DFT results

1. InAlAsSb (R3m), Si atom occupying an As lattice site, 25% Si: r2SCAN density of states within about 0.4 eV of the Fermi level 0.434 states/eV per atom
2. HfZrSi2 (P21/m): PET-MAD-S 1.6 (machine-learned potential) (remark: without LO-TO splitting) highest zone-center phonon 404 cm⁻¹
3. Mn-Fe-Ni compound MnFeNi2 (I-4m2), (100) face, 3.6 Å film: PBE mean distance to the nearest neighbour 2.392 Å, distance between the film's outermost nuclei 2.545 Å, shortest distance between two atoms 2.363 Å
4. HfSSe (P-3m1), neutral Se vacancy, 24-atom cell: PBE+D3(BJ) mean outward shift of the defect site's first shell of neighbours 0.051 Å, largest shift of a host atom 0.052 Å
5. zinc-blende MgSe (F-43m), (110) surface, 6.3 Å film: r2SCAN electron affinity 2.96 eV
6. Hf4Zr2Ni3Pt3Ge6 (Pmm2): LDA (remark: doubtful: it includes the strain energy of another functional's geometry) formation energy -0.91 eV per atom
7. HfZrN2 (P-6m2), neutral N vacancy, 36-atom cell, from the pure elements: PET-MAD-S 1.6 (machine-learned potential) formation energy 3.82 eV
8. Ba2Pd4P2SbAs (I4mm): optB86b-vdW (remark: doubtful: it includes the strain energy of another functional's geometry) formation energy -0.75 eV per atom